Simulation summary

- HfTiSe4, Sb_Hf in a sheet, 1 in 6: DFT (PBEsol) ΔE_sub 3.7 eV
- InScZnO4 (space group R3m), Sn_In, 1 in 4: PET-OMat-S (machine-learned potential) ΔE_sub 0.6 eV
- Ti2AgCu (space group P4mm), Zr substituting for Ti (next to 2 Ag, 4 Cu and 8 Ti), 1 in 16: SevenNet-l3i5 (machine-learned potential) ΔE_sub 0.2 eV
- PtSeTe (space group P3m1), Cl_Se, 1 in 9: PBE+D3(BJ) ΔE_sub 0.3 eV
- Sc3InGa2N6 (space group Cm), Pb_In, 1 in 4: DFT-LDA (remark: doubtful: it includes the strain energy of another functional's geometry) ΔE_sub 2.6 eV
- Hg3SeTe2 (space group I-4m2), S substituting for Se, 1 in 5: PET-OMat-S (machine-learned potential) ΔE_sub 0.2 eV
- Cd6S5Se (space group P-3m1), P_S (site 2 of 3), 1 in 15: DFT (PBEsol) ΔE_sub 2.0 eV
- CuAu-ordered AlInAs2 (space group P-4m2), Zn substituting for In, 1 in 8: optB88-vdW (remark: doubtful: it includes the strain energy of another functional's geometry) ΔE_sub 0.6 eV
- GaAl4PSb4 (space group R3m), Pb_Al (site 2 of 4), 1 in 16: DFT (PBEsol) ΔE_sub 0.9 eV
- InGaS3 (space group P1), Sn substituting for In (4-fold site), 1 in 6: DFT (PBE) ΔE_sub 1.1 eV
- Cs2HgF4 (space group I4/mmm), O_F (next to 1 Hg), under -1.5% of biaxial strain in the (001) plane (on the ordered crystal's own axes), 1 in 20: SevenNet-0 (machine-learned potential) (remark: doubtful: it relaxed to a cell whose proportions differ from the given one's by over 8%) ΔE_sub 3.2 eV
- InGaP2 (space group Pmn21), Si_Ga, under -2.25% of biaxial strain in the (001) plane, 1 in 8: r2SCAN+rVV10 (remark: doubtful: it includes the strain energy of another functional's geometry) ΔE_sub 1.7 eV
- Zr3ScN4 (space group Pm-3m), C_N (next to 2 Sc and 4 Zr), 1 in 16: SevenNet-l3i5 (machine-learned potential) ΔE_sub 1.6 eV
- CaZn2Sb2 (space group P-3m1), Cu_Zn, 1 in 12: PET-OMat-S (machine-learned potential) ΔE_sub 0.4 eV
- Ga2Al4As2PSb3 (space group Pm), Si_Ga (next to 1 As, 1 P and 2 Sb), 1 in 4: DFT (PBEsol) (remark: doubtful) ΔE_sub 1.1 eV
- MoTaS2Se2 (space group P-6m2), I substituting for S, 1 in 8: DFT-LDA (remark: doubtful: it includes the strain energy of another functional's geometry) ΔE_sub 0.4 eV